First-principles data

According to harmonic transition-state theory on rev-vdW-DF2, the reaction IrCp(CO)2* → Ir(cyclo[CCHCHCHCH])(CO)2* + H* on Ir(211) precovered with 7.7 O per nm² (simulation cell of 1.82 nm² in the surface plane) (remark: this method missed its lab check on clean surfaces' barriers; an adsorbed state may be short-lived; may be too fast, as any rise to the separated fragments isn't counted; further bonds break past the saddle) has a log10 of the forward rate constant in s⁻¹ at 200 °C of 7.5, a log10 of the forward rate constant in s⁻¹ at 300 °C of 8.5 and a log10 of the forward rate constant in s⁻¹ at 400 °C of 9.3.

According to harmonic transition-state theory on rev-vdW-DF2, the reaction Rh(EtCp)(cod)* → Rh(cyclo[C(CHCH3)CHCHCHCH])(cod)* + H* on Rh(211) precovered with 7.9 NH per nm² (1.78 nm² cell, cod: 1,5-cyclooctadiene) (remark: this method missed its lab check on clean surfaces' barriers; may be too fast, as any rise to the separated fragments isn't counted) has a log10 of the forward rate constant in s⁻¹ at 200 °C of 5.9, a log10 of the forward rate constant in s⁻¹ at 300 °C of 7.0 and a log10 of the forward rate constant in s⁻¹ at 400 °C of 7.8.